Simulation summary

Q: What does PW91 give for MnP-type nickel monosilicide (Pnma) (uniaxially strained by +2.4% along [001], zero transverse strain)?
A: The theoretical VBM–CBM gap is 0.00 eV.
Experimentally, unstrained NiSi (Pnma) has a band gap of 0 eV (metallic, no gap).

Task: estimate the DFT-PBEsol result for hcp magnesium metal (P6₃/mmc) (biaxially strained by -3.6% in the (11-20) plane).
Answer: theoretical VBM–CBM gap 0.00 eV
In the lab, unstrained Mg (hex, P63/mmc) shows a band gap of 0 eV (a metal, no gap).